Calculated properties

[r2SCAN ΔSCF on r2SCAN+rVV10 geometries] bare monoclinic ZrO2(-111), Br atom (bonded to H, and to Zr of the surface) of intact adsorbed HBr, coverage 0.75 per nm² (remark: not checked against measurements; at best metastable, as a reacted form is lower): Br 3d5/2 core-level shift (CLS) from the line of Br bound to H in gas-phase HBr = -0.60 eV, initial-state component of the Br 3d5/2 binding energy shift with respect to Br bound to H in gaseous HBr = 0.96 eV, final-state term of ΔBE(Br 3d5/2) vs. gas-phase HBr (reference Br bonded to H) = -1.56 eV
[RPBE ΔSCF on r2SCAN+rVV10 geometries] bare (111)-oriented copper surface, Br atom (bonded to 3 Cu of the surface; one of 3 alike) of reacted SbBr3 (split into Sb (on Cu) and 3 × Br (on Cu)), adsorbed at an areal density of 1.14/nm² (remark: not checked against measurements; other products may be lower): Br 3d5/2 binding energy shift relative to Br bonded to Sb in gas-phase SbBr₃ (work function of the adsorbate-free surface added) = -2.38 eV
[r2SCAN ΔSCF on r2SCAN+rVV10 geometries] chlorinated rutile TiO2(110), with 2.6 terminal Cl and 2.6 bridging Cl per nm², Br atom (bonded to Ti of the surface; accepting an H bond from O) of reacted HBr (split into Br (on Ti) and H (on O)), adsorbed at an areal density of 0.87/nm² (remark: not checked against measurements; other products may be lower): Br 3d5/2 core-level shift (CLS) from the line of Br bound to H in gas-phase HBr = -2.95 eV, initial-state component of the Br 3d5/2 binding energy shift with respect to Br bound to H in gaseous HBr = 0.00 eV, final-state term of ΔBE(Br 3d5/2) vs. gas-phase HBr (reference Br bonded to H) = -2.95 eV
[HSE06 ΔSCF on r2SCAN+rVV10 geometries] amorphous InGaZnO₄ surface with OH at an areal density of 6.9 nm⁻², Br atom (in Br2HOSn; bonded to Sn; one of 2 alike) of the adsorbed product of the step O-SnBr3* + H2O → O-SnBr2(OH)* + HBr (earlier: SnBr4 binds at O-H and loses Br as HBr), adsorbed at an areal density of 0.86/nm² (remark: not checked against measurements; one small patch, and a learned potential made the glass; the surface is metastable, as it has a lower form; the product may have lower forms): Br 3d5/2 core-level shift (CLS) from the line of Br bound to Sn in gas-phase SnBr₄ = -2.42 eV